## PtZn3 (P4/mmm, no. 123)
HSE06 results
mean density of states in a window of roughly ±0.2 eV centred on EF: 0.223 states/eV per atom
mean Fermi speed: 11.40 10⁵ m/s

## CrMoPt8 (P4/m)
BEEF-vdW results
remark: doubtful: the cell isn't fully relaxed
mean density of states in a window of roughly ±0.2 eV centred on EF: 1.133 states/eV per atom
spin polarisation near the Fermi level: 6.71 %
largest single-site spin moment (m_max): 2.465 μB